According to DD-RSH-CAM, interstitial F in tetragonal GaAlSb₂ (space group #115) (chemically ordered alloy) (remark: a charge may not be stable; a lower state may be missing; spin-orbit coupling matters here, and is left out; this method missed its lab check) has a (+1/−1) thermodynamic transition level above the valence band edge of 0.10 eV and a (+1/−1) thermodynamic transition level below the conduction band edge of 1.06 eV.
According to r²SCAN with HSE06 band edges + a hydrogenic model with r²SCAN's band mass, Si on Al's site in Ga3AlP4 (space group P-43m) (an ordered alloy) (remark: this method missed its lab check) has a (+1/0) thermodynamic transition level above the valence band edge of 2.25 eV and a donor ionization energy (+1/0) of 0.04 eV.
According to DD-r²SCAN, a Sc atom occupying a Hf lattice site in orthorhombic hafnia (space group #29) (total magnetic moment 2 μB for q = +1 and 1 μB for q = 0) (remark: the same atoms are lower as another defect; the host itself traps this carrier about as well) has a (+1/0) thermodynamic transition level above the valence band edge of 0.96 eV and a donor ionization energy (+1/0) of 5.91 eV.
At the HISS level, a vanadium atom occupying a Si lattice site in 3C-silicon carbide (total magnetic moment 1 μB for q = 0 and 2 μB for q = -1) (remark: this method missed its lab check) shows an acceptor ionization energy (0/−1) of 2.11 eV and a (0/−1) thermodynamic transition level below the conduction band edge of 0.64 eV.
At the DFT-r2SCAN level, Tc on Ge's site in rutile GeO2 (space group P42/mnm) (in its lowest form at each charge) (remark: not checked against measurements) shows a (+1/0) thermodynamic transition level above the valence band edge of 0.76 eV, a pressure coefficient of the energy separation from the VBM up to the (+1/0) level of 7 meV/GPa and a rate of change with pressure of EC − ET for the (+1/0) level of 44 meV/GPa.
At the DFT-r2SCAN level, a Ti atom occupying a Zr lattice site next to a F atom occupying an O lattice site in baddeleyite (zirconium dioxide) (minimum-energy configuration at every charge state) (remark: not checked against measurements) shows a (+1/0) thermodynamic transition level above the valence band edge of 3.01 eV, a pressure coefficient of the energy separation from the VBM up to the (+1/0) level of 14 meV/GPa and a rate of change with pressure of EC − ET for the (+1/0) level of -13 meV/GPa.
At the r²SCAN with HSE06 band edges level, a Co atom occupying a Mg lattice site in cubic MgZn₃Se₄ (space group #215) (chemically ordered alloy) (remark: not converged with the cell's size; less sure for a partly filled d or f shell; a charge may not be stable; the host's gap may be too narrow; this method missed its lab check) shows a (+1/0) thermodynamic transition level above the valence band edge of 0.05 eV and a donor ionization energy (+1/0) of 2.59 eV.
According to DD-r²SCAN, a vanadium atom occupying an Al lattice site in wurtzite aluminum nitride (total magnetic moment 1 μB for q = +1 and 2 μB for q = 0) has a (+1/0) thermodynamic transition level above the valence band edge of 2.55 eV and a donor ionization energy (+1/0) of 4.10 eV.
According to HSEsol, a Mg atom occupying an Al lattice site next to a F atom occupying an O lattice site in θ-aluminum oxide (space group #12) (minimum-energy configuration at every charge state) (remark: not checked against measurements) has a (+1/0) thermodynamic transition level above the valence band edge of 0.09 eV, a pressure coefficient of the energy separation from the VBM up to the (+1/0) level of -7 meV/GPa and a rate of change with pressure of EC − ET for the (+1/0) level of 52 meV/GPa.
At the DD-r²SCAN level, a Fe atom occupying a Ga lattice site next to a Cl atom occupying an O lattice site in monoclinic gallium(III) oxide (minimum-energy configuration at every charge state) (remark: not checked against measurements) shows a (+1/0) thermodynamic transition level above the valence band edge of 3.86 eV, a pressure coefficient of the energy separation from the VBM up to the (+1/0) level of 15 meV/GPa and a rate of change with pressure of EC − ET for the (+1/0) level of 30 meV/GPa.
According to G0W0@r²SCAN + r²SCAN relaxation energies, an Au atom occupying an Al lattice site in cubic GaAl₃P₄ (space group #215) (chemically ordered alloy) (remark: spin-orbit coupling matters here, and is left out; less sure for a partly filled d or f shell; not converged with the cell's size; not checked against measurements) has a (−1/−2) thermodynamic transition level above the valence band edge of 1.57 eV.
At the DFT-r2SCAN level, the O vacancy next to an Al atom occupying a Si lattice site in zircon-type ZrSiO₄ (minimum-energy configuration at every charge state) (remark: one charge would lose its carrier to a band; not checked against measurements) shows a (+2/+1) thermodynamic transition level above the valence band edge of -0.24 eV, a pressure coefficient of the energy separation from the VBM up to the (+2/+1) level of -13 meV/GPa and a rate of change with pressure of EC − ET for the (+2/+1) level of 41 meV/GPa.
At the DD-RSH-CAM level, Li on Mo's site in 3R-MoS2 (space group R3m) (remark: a charge may not be stable) shows a (−2/−3) thermodynamic transition level above the valence band edge of 1.24 eV and a (−2/−3) thermodynamic transition level below the conduction band edge of 0.08 eV.
At the DD-r²SCAN level, Ga on As's site next to Mg on Ga's site in zinc-blende GaAs (space group F-43m) (in its lowest form at each charge) (remark: one charge would lose its carrier to a band) shows a (+3/0) thermodynamic transition level above the valence band edge of -0.06 eV, a pressure coefficient of the energy separation from the VBM up to the (+3/0) level of -21 meV/GPa and a rate of change with pressure of EC − ET for the (+3/0) level of 135 meV/GPa.
At the DD-RSH-CAM level, a Ti atom occupying a Hf lattice site in HZO (space group #4) (chemically ordered alloy) (remark: less sure for a partly filled d or f shell; a charge may not be stable; the carriers may be the host's own; this method missed its lab check) shows a (−2/−4) thermodynamic transition level above the valence band edge of 6.51 eV and a (−2/−4) thermodynamic transition level below the conduction band edge of 0.21 eV.
According to G0W0@r²SCAN + r²SCAN relaxation energies, vanadium (V, which isn't a vacancy) on Si's site in HfSiO4 (space group I41/amd) (remark: less sure for a partly filled d or f shell; the host's gap may be too narrow; not converged with the cell's size; not checked against measurements) has a (+1/0) thermodynamic transition level above the valence band edge of 3.72 eV.